First-principles data

tetragonal Zn2Pd9Ta [P4/mmm]
functional: r2SCAN
states at Fermi level with spin-orbit coupling: 0.67 per eV per atom